Calculated properties

r2SCAN+rVV10 predicts that a C atom (in C3H5O2; bonded to 2 O and C) of reacted EtCOOH (split into C3H5O2 (on Hf) and H (on O)) on hydroxylated monoclinic HfO2 (-111) facet with 2.3 terminal OH and 2.3 μ-OH groups per nm² (adsorbed at an areal density of 0.76/nm²) (remark: other products may be lower) has a shortest C–O bond length of 1.26 angstrom, a max. C-O bond distance of 1.28 angstrom, a bond length d(C-C) of 1.51 angstrom and a height relative to the topmost heavy atom of the surface before adsorption of 0.7 angstrom.
r2SCAN+rVV10 predicts that a C atom (in C2H4O2; bonded to 2 O and C, and to Si of the surface) of reacted acetic acid (inserted into a surface Si-Si bond) on (OH + H)/Si(100)-(2×1) (one pair per dimer, all OH on one side of the row) (adsorbed at an areal density of 0.85/nm²) (remark: other products may be lower) has a shortest C–O bond length of 1.41 angstrom, a max. C-O bond distance of 1.42 angstrom, a bond length d(C-C) of 1.52 angstrom, a C(adsorbate)-Si(surface) bond distance of 1.95 angstrom and a height relative to the topmost heavy atom of the surface before adsorption of 0.0 angstrom.
r2SCAN+rVV10 predicts that a C atom (bonded to 2 O and C) of intact adsorbed acetic acid on OH-terminated amorphous InGaZnO4 (6.9 OH nm⁻²) (adsorbed at an areal density of 0.86/nm²) (remark: one small patch, and a learned potential made the glass; the surface is metastable, as it has a lower form) has a shortest C–O bond length of 1.25 angstrom, a max. C-O bond distance of 1.30 angstrom, a bond length d(C-C) of 1.49 angstrom and a height relative to the topmost heavy atom of the surface before adsorption of 0.2 angstrom.
r2SCAN+rVV10 gives a C atom (bonded to 2 O and C, and to Mo of the surface) of intact adsorbed CF3COOH on bare Mo(110) (coverage 0.89 per nm²) a shortest C–O bond length of 1.41 angstrom, a max. C-O bond distance of 1.46 angstrom, a bond length d(C-C) of 1.52 angstrom, a C(adsorbate)-Mo(surface) bond distance of 2.21 angstrom and a height relative to the topmost heavy atom of the surface before adsorption of 1.9 angstrom.
r2SCAN+rVV10 predicts that a C atom (bonded to 2 O and C) of intact adsorbed acetic acid on bare NiAl(110) (coverage 1.08 per nm²) (remark: at best metastable, as a reacted form is lower) has a shortest C–O bond length of 1.24 angstrom, a max. C-O bond distance of 1.30 angstrom, a bond length d(C-C) of 1.49 angstrom and a height relative to the topmost heavy atom of the surface before adsorption of 3.1 angstrom.
r2SCAN+rVV10 gives a C atom (in a molecule with no bond to the surface; bonded to 2 O and C) of intact adsorbed EtCOOH on OH-terminated amorphous SiO2 (4.1 OH nm⁻²) (adsorbed at an areal density of 0.69/nm²) (remark: one small patch, and a learned potential made the glass; the surface is metastable, as it has a lower form) a shortest C–O bond length of 1.22 angstrom, a max. C-O bond distance of 1.33 angstrom, a bond length d(C-C) of 1.50 angstrom and a height relative to the topmost heavy atom of the surface before adsorption of -0.8 angstrom.
r2SCAN+rVV10 gives a C atom (bonded to 2 O and C, and to W of the surface) of intact adsorbed acetic acid on clean W(110) surface (adsorbed at an areal density of 0.88/nm²) (remark: at best metastable, as a reacted form is lower) a shortest C–O bond length of 1.45 angstrom, a max. C-O bond distance of 1.47 angstrom, a bond length d(C-C) of 1.50 angstrom, a C(adsorbate)-W(surface) bond distance of 2.20 angstrom and a height relative to the topmost heavy atom of the surface before adsorption of 2.0 angstrom.
r2SCAN+rVV10 predicts that a C atom (in C2F3O2; bonded to 2 O and C) of the adsorbed product of the step OH* + CF3COOH → O2CCF3* + H2O on hydroxylated (0001) slab of wurtzite ZnO (bridging OH: 5.6 nm⁻²) (adsorbed at an areal density of 0.92/nm²) (remark: the slab has an unscreened polarization field; the product may have lower forms) has a shortest C–O bond length of 1.24 angstrom, a max. C-O bond distance of 1.25 angstrom, a bond length d(C-C) of 1.55 angstrom and a height relative to the topmost heavy atom of the surface before adsorption of 1.1 angstrom.